First-principles data

optB86b-vdW on r2SCAN geometries run on NbB2 (P6/mmm), Fe on B's site (remark: not checked against measurements) finished: solution energy of Fe relative to bulk Fe and bulk B = 0.79 eV
optB88-vdW//rev-vdW-DF2 run on the reaction SiH3N(CH3)2* → N(CH3)2* + SiH3* on Si-terminated IrSi(011) (axes b < a < c) precovered with 19.1 Ir per nm², 1.57 nm² cell (remark: the same calculation in rev-vdW-DF2 missed its lab check on clean surfaces' barriers; only an estimate, as no saddle converged; a reactant or product has no intact minimum; the clean surface's value is doubtful; further bonds break past the saddle) finished: ΔΔE_TS (covered − clean, each vs. gas phase) = -0.23 eV
harmonic transition-state theory on r2SCAN+rVV10//rev-vdW-DF2 run on the reaction IrO(Cp)* → IrO* + (Cp)* on Ir(111) (remark: the same calculation in rev-vdW-DF2 missed its lab check on barriers; an adsorbate's ring lies on the surface, and has nearly left its metal) finished: log10 of the forward rate constant in s⁻¹ at 200 °C = 7.5, log10 of the forward rate constant in s⁻¹ at 300 °C = 8.4, log10 of the forward rate constant in s⁻¹ at 400 °C = 9.1
RPBE run on diffusion of B along the coincidence interface between Ir(111) and Ti-terminated TiN(111), 16:13 surface unit cells, twist angle 13.9°, in-plane strain in TiN of 0.8% and 0.8% (remark: the same calculation in r2SCAN missed its lab check; an idealized interface) finished: segregation energy, E_seg, with respect to the most stable bulk site in Ir (negative for attraction) = -0.76 eV
rev-vdW-DF2 run on SiH₂I₂ adsorbed on CsCl-type RuSi(110), Ru/Si termination, Si precoverage 14.4 nm⁻², 0.97 nm² surface supercell finished: net Bader charge of the adsorbate = 0.00 e, change in work function due to adsorption = -0.12 eV, maximum harmonic vibrational wavenumber of the adsorbate = 2186 cm⁻¹
PBEsol ΔSCF on r2SCAN geometries run on 4H-SiC, complex formed by a Sc-on-Si substitution and a vanadium-on-Si substitution, 4H polytype, charge 0, on the Si site with 4 C at 1.88 to 1.89 Å and the Si site with 4 C at 1.89 to 1.90 Å, atom: V with 4 C at 1.83 to 1.96 Å, part of the defect (remark: such values missed their lab check, which had only other elements; less sure, as charge may have moved towards the hole) finished: V 2p CLS vs. substitutional vanadium (V) on the Si site in charge state +1 = -0.68 eV
harmonic transition-state theory on RPBE//rev-vdW-DF2 run on cleavage of AlH(CH₃)₂Cl* into Al(CH₃)₂Cl* and H* on the Al/Cu-terminated (101) surface of θ-phase CuAl₂ (remark: no saddle was found on the path) finished: log10 of the backward rate constant in site⁻¹ s⁻¹ at 300 °C and unit coverages = 8.4
PBEsol ΔSCF on r2SCAN+rVV10 geometries run on α-cristobalite SiO2(101) with 4.9 single silanols per nm², C atom (in a molecule with no bond to the surface; bonded to 2 H, C and P; one of 3 alike) of intact adsorbed PEt3, coverage 0.61 per nm² (remark: not checked against measurements) finished: core-level C 1s binding-energy shift (relative to C bonded to 2 H, C and P in gaseous PEt3) = 0.13 eV
PBEsol on HSE06 geometries run on monoclinic ZrO2 (P21/c), Pd on Zr's site, charge -3, spin 1/2, about C1 symmetry, nucleus: Zr with 7 O at 2.06 to 2.32 Å, 2.93 Å from the atom with the most spin (remark: not checked against measurements) finished: quadrupolar coupling constant of ⁹¹Zr = 17.6 MHz
PBE0-D3(BJ)//ωB97X-D3(BJ) run on gas-phase ion-pair formation e⁻ + PtMe3(NH2) → PtMe3⁺ + NH2⁻ + e⁻ (remark: not checked against measurements) finished: thermochemical reaction threshold ΔE(0 K) = 8.46 eV
DFT (r2SCAN) run on amorphous InZnO_x (In/Zn = 1/2), O atom (neighbours Zn at 1.97 Å (which has 4 O), Zn at 2.08 Å (5 O), In at 2.17 Å (6 O), Zn at 2.37 Å (4 O); 2.57 Å from the defect) at interstitial H (charge -1; as H on metal; nearest metals Zn at 1.6 Å, In at 1.8 Å, Zn at 2.3 Å, Zn at 3.3 Å and In at 3.4 Å) (remark: such values missed their lab check; a learned potential made the glass; usually not the lowest form at this charge) finished: oxygen-17 quadrupolar coupling C_Q = -3.00 MHz, electric-field-gradient (EFG) asymmetry η = 0.83
r2SCAN molecular dynamics run on MgO (Fm-3m), recoiling O atom, bonded to 6 Mg, 184-atom cell at 0 K, kicked about 3° off [211], 33° from pointing at a bonded neighbour, on a line that passes 1.1 Å from the Mg atom 1.8 Å ahead, one trajectory after a recoil of 42.8 eV finished: kinetic energy of the primary knock-on atom at 2.48 fs = 40.52 eV, kinetic energy of the primary knock-on atom at 3.98 fs = 36.03 eV, kinetic energy of the primary knock-on atom at 5.53 fs = 29.42 eV, kinetic energy of the primary knock-on atom at 8.42 fs = 23.00 eV, kinetic energy of the primary knock-on atom at 12.42 fs = 18.22 eV, kinetic energy of the primary knock-on atom at 19.14 fs = 2.90 eV
hybrid DFT (HSE06) run on As vacancy near the interface of Al₂O₃ on As-terminated GaAs(001), 3.6 Å into the GaAs from interface 1, the upper As-terminated (001) face of GaAs against Al2O3, at a site bonded to 4 Ga (remark: one site in one model; the defect moves or rebonds away from this site; this method missed its lab check) finished: 69Ga isotropic hyperfine interaction at the main spin-bearing atom, charge state 0 = 2026.6 MHz
rev-vdW-DF2 run on the reaction Ti(N(CH3)2)3Cp(g) + Si2H6(g) → TiSi2(s) + CpH(g) + 3 CH3NCH2(g) + 4 H2(g) (remark: this method missed its lab check, putting depositions too far uphill) finished: reaction energy (electronic) = 3.77 eV, ΔG_rxn (200 °C, each gas at 1 bar) = -0.64 eV, ΔG_rxn (300 °C, each gas at 1 bar) = -1.43 eV, ΔG_rxn (400 °C, each gas at 1 bar) = -2.22 eV
LAK on r2SCAN geometries run on amorphous GaZnO_x (Ga/Zn = 1/2), O atom (bonded to 2 Ga and 1 Zn; 3.73 Å from the defect) at an O vacancy holding two H (charge 0; as two H on metals; the missing O was bonded to 4 Zn; nearest metals Zn at 1.6 Å, Zn at 1.8 Å, Zn at 2.3 Å, Zn at 2.6 Å and Zn at 3.4 Å) (remark: such values missed their lab check; a learned potential made the glass) finished: oxygen-17 quadrupolar coupling C_Q = 4.29 MHz
HSE06 ΔSCF on r2SCAN geometries run on amorphous In-Ga-Zn oxide (In:Ga:Zn = 1:1:4), In atom (with a share of the trapped electrons; neighbours O at 2.06, 2.09 and 2.13 Å; nearest metal Zn at 2.72 Å; 1.82 Å from the defect) at an O vacancy holding one H (charge -1; as H on metal; the missing O was bonded to 1 In and 2 Zn; nearest metals Zn at 1.6 Å, Zn at 1.8 Å, In at 1.8 Å, Zn at 2.8 Å and In at 2.9 Å) (remark: not checked against measurements; a learned potential made the glass; metals trap two of the electrons, and in HSE06 such forms are almost never as stable as charge +1; without the cell's charged background, about 0.2 eV higher per unit of positive charge) finished: indium 3d core-level binding energy minus its mean value in the film without defects = -0.56 eV
ωB97X-D3(BJ) run on first-order saddle point along the gas-phase oxidative-addition pathway from IrCl(CO)₃ + CH₄ to IrH(CH₃)Cl(CO)₃, on the singlet surface finished: magnitude of the imaginary wavenumber = 988 cm⁻¹, Hirshfeld partial charge summed over the first reactant's atoms = -0.04 e
r2SCAN + transition-state theory run on interstitial H in amorphous In2O3 (in cells of 150 atoms), 150-atom sample no. 2 (remark: a learned potential made the glass; the activation energy is too high, to judge by measurements on In-Ga-Zn oxides) finished: diffusion activation energy of the defect (charge state +1, 100–400 °C) = 1.41 eV, log₁₀(D₀ / cm² s⁻¹) for charge state +1, 100–400 °C = -1.7
RPBE//rev-vdW-DF2 run on the reaction CH3CH2CH2* → CH3CH2CH* + H* on Rh(100) (remark: not checked against measurements) finished: ΔE_rxn (species adsorbed separately) = -0.22 eV
DFT (PBEsol) run on a 3-atom Sb cluster on hydroxylated α-Al2O3(0001), with 15.3 bridging OH per nm², lowest form found, unreacted with the surface (remark: the same calculation in r2SCAN+rVV10 missed its lab check; the flat form isn't level) finished: energy gain per atom on clustering of isolated adatoms (positive if clustering is favourable) = 1.69 eV, E_detach (one atom to an isolated adatom) = 2.35 eV, average binding energy per atom of the supported cluster, free-atom reference (positive = bound) = 2.29 eV
LC-ωPBE-D3(BJ)/SMD//B3LYP-D4 run on Hf–N hydrolysis step in wet etching of surface-oxidized hafnium nitride by aqueous acid (H₃O⁺ on the HfF₃-NHHf(OH)₃ cluster), 1 M etchant, +3 explicit H2O, hydrolytic cleavage (remark: this method missed its lab check; includes the metal's uptake of water; the metal may hold too few waters; forms with a further bridge, which can be much lower, were left out) finished: reactant-complex free energy at 25 °C, referenced to the free reactants = -216.9 kJ mol⁻¹, ΔG‡ (Hf–N cleavage, 25 °C, vs. separated reactants) = -139.8 kJ mol⁻¹, ΔG of the product complex vs. separated reactants (25 °C) = -257.9 kJ mol⁻¹
r2SCAN-D4/SMD//B3LYP-D4 run on the aqueous cleavage of the Si-O bond of Si(OH)2F-OH by F⁻ with NH4⁺, 3 further explicit waters, etchant at 1 mol/L, its parts already together, associative path (remark: this method missed its lab check) finished: reactant-complex free energy at 25 °C, referenced to the free reactants = -5.3 kJ mol⁻¹, ΔG_TS1 relative to the sum of the isolated reactants (Si–F bond making, T = 25 °C) = 19.1 kJ mol⁻¹, ΔG for forming the first intermediate, an adduct, from the separate reactants at 25 °C = -4.5 kJ mol⁻¹, free energy of the third transition state (Si-O bond breaking with hydrogen transfer) with respect to the isolated reactants at 25 °C = 41.3 kJ mol⁻¹, ΔG of the product complex vs. separated reactants (25 °C) = 4.9 kJ mol⁻¹
r2SCAN+rVV10 run on a shorted capacitor of wurtzite Zn0.67Mg0.33O (0001) between C-ended TaC(111) electrodes, 8 cation planes thick, ordered alloy with zigzag chains of the rarer cation, rock-salt TaC strained to fit the film, abrupt single-domain model, planes counted from the interface that the polarization points away from (remark: not checked against measurements) finished: out-of-plane polar displacement of cations relative to anions in cation layer 1 = 0.52 Å, out-of-plane polar displacement of cations relative to anions in cation layer 2 = 0.65 Å, out-of-plane polar displacement of cations relative to anions in cation layer 3 = 0.65 Å, out-of-plane polar displacement of cations relative to anions in cation layer 4 = 0.65 Å, out-of-plane polar displacement of cations relative to anions in cation layer 5 = 0.65 Å, out-of-plane polar displacement of cations relative to anions in cation layer 6 = 0.64 Å
r2SCAN on r2SCAN+rVV10 geometries run on Mo(110), with half a layer of O in threefold hollows (2×1), O atom (in C12H10Co2O6; bonded to C, and to 2 Mo of the surface) of reacted dicobalt hexacarbonyl tert-butylacetylene (rearranged), coverage 0.55 per nm² (remark: other products may be lower) finished: O Bader charge (ground state) = -1.22 e, Bader atomic charge q(O) in the core-hole final state, hole charge counted = -0.79 e, Bader electron gain ΔN of the adsorbate in response to core ionization (overestimates the transferred charge) = 0.62